compound, space group, method, remark, enthalpy of mixing ΔH_mix from the R32 end members InAlO3 and InAlS3 [meV per atom]
InAlS2O, C2, WC, doubtful: it includes the strain energy of another functional's geometry, 107.2